Calculated properties

Formula & Symmetry & System & Theory & Cell volume per atom [A^3/atom] \\
\hline
magnesium yttrium oxide (MgY$_{3}$O) & Pm$\bar{3}$m & - & MACE-MPA-0 (machine-learned potential) & 23 \\
Bi$_{2}$O$_{2}$Te & I4/mmm & -0.8% isotropic strain within the (001) plane & TM & 20 \\
strontium cadmium sulfide (Sr$_{3}$CdS$_{4}$) & Pm$\bar{3}$m & - & rev-vdW-DF2 & 26 \\
intermetallic ZrPdAg & P4/nmm & - & PBEsol & 18 \\
Hg$_{3}$BeSeTe$_{3}$ & R3m & - & PBEsol & 30 \\
intermetallic CdPd$_{2}$Cu & Fm$\bar{3}$m & - & PBEsol & 15 \\
Ga3Al2P4Sb & R3m & - & r2SCANh & 22 \\
BaPbSO6 & P312 & - & MACE-MPA-0+D3(BJ) (machine-learned potential) & 15 \\
tungsten titanium carbide (WTi$_{4}$C$_{5}$) & P$\bar{6}$m2 & - & optB86b-vdW & 11 \\
mercury gallium bismuth telluride (HgGa$_{4}$Bi$_{4}$Te) & R3m & - & PET-OMat-S (machine-learned potential) & 35 \\
yttrium aluminum nitride (Y$_{4}$Al$_{3}$N$_{7}$) & R3m & - & HSE06 & 12 \\
Ba5SSe4 & Immm & +2.4% uniaxial strain along [010] & LDA & 34 \\